Computed values

Q: What does DFT-r2SCAN give for S_O–Zn_Ga in monoclinic Ga₂O₃ (charge +3, at a 6-fold site of Ga and a 4-fold site of O, C1 but nearly Cs symmetry, local vibrational mode: the highest of 2) (remark: its lab check passed, but had no case like this)?
A: The vibrational isotope shift Δν in the harmonic approximation with the defect's S changed from ³²S to ³⁴S is -6.6 cm-1.

Task: estimate the DFT-r2SCAN result for Al_La–Hᵢ in hexagonal La₂O₃ [P-3m1, #164] (charge -1, Cs symmetry, local vibrational mode: the 3rd highest of 7).
Answer: harmonic isotopic shift on replacing ¹⁶O with ¹⁸O at a site 1.78 Å from the defect's Al -2.4 cm-1